Simulation summary

zincblende BAs, (110) slab, t_film = 6.8 Å by PBEsol+D3 => electron affinity 4.7 eV
ordered Sn0.25Ge0.25Si0.5O2 (P1) by MACE-MPA-0+D3(BJ) (machine-learned potential) => formation energy per atom -2.3 eV/atom
zinc-blende HgSe (F-43m) by r2SCAN+D3(BJ) => aggregate compressional wave velocity V_P 2.945 km s⁻¹, v_t (polycrystal) 1.251 km s⁻¹, Θ_D (elastic) 136.5 K [lab value: Debye temperature = 151 K (zincblende, from elastic constants, low-temperature limit)]
BiSbTe3 (P2/m) by LDA (remark: doubtful: the gap is so narrow that the bands may be crossed or inverted) => theoretical band gap E_g 0.1 eV
ordered Cd0.5Zn0.5O (R3m), (11-20) slab, t_film = 10.1 Å by PBEsol => electron affinity 5.1 eV
SnSiO4 (Cmmm), (010) surface, 12.7 Å film by PBE => electron affinity 5.5 eV
intermetallic YNiAl (P31m), substitutional lithium on the nickel site (LiNi) (9-fold site), on 1 of 9 sublattice sites by r2SCAN => energy of substitution 1.2 eV
GaBNSb (R3m), neutral antimony on the boron site (SbB), supercell of 28 atoms by LDA => electronic density of states near the Fermi level (within about 0.4 eV) 0.198 states/eV per atom
ordered Si0.125Ge0.875 (P-43m) by PBE => atomic volume 24 Å³/atom
WGeSi (I4mm) by PBE => atomic volume 15 Å³/atom
Cs3Mg3BrCl8 (Cm) by r2SCAN => mean nearest-neighbour (NN) distance of chlorine for a coordination number of 2 2.506 angstrom, mean nearest-neighbour (NN) distance of bromine for a coordination number of 2 2.684 angstrom
simple cubic Se by r2SCAN => electronic density of states near the Fermi level (within about 0.4 eV) 0.481 states/eV per atom
HfTaC2 (hafnium tantalum carbide) (R-3m), (11-20) slab, t_film = 8.0 Å by PBEsol => γ_surf 3.7 J m⁻²
TiW (Pm-3m), neutral W-on-Ti antisite, 32-atom cell, Ti-rich by r2SCAN => formation energy -1.0 eV
PtPdSi (platinum palladium silicide) (F-43m), neutral silicon self-interstitial (Si(i)), 24-atom supercell, elemental reference states by PET-OMat-S (machine-learned potential) => formation energy 1.5 eV
GaAl2AsSb2 (P3m1), (11-20) slab, t_film = 8.6 Å by r2SCAN => electron affinity 4.0 eV